Simulation summary

crystal; symmetry; method; ΔE_f [eV atom⁻¹]
InMnSe4Sn2; P2/m; r²SCAN+rVV10; -0.54
Br6CaK2Mg; P21/c; r²SCAN+rVV10; -2.00